First-principles data

| crystal | theory | remark | barrier height from the separately adsorbed reactants [eV] |
|---|---|---|---|
| reaction Ru(CH3)Cl3* + H* → RuCl3* + CH4* on the Ru(0001) surface | rev-vdW-DF2 | this method missed its lab check; the saddle is only one stage's, and another may be higher; DFT didn't follow the whole path | 0.66 |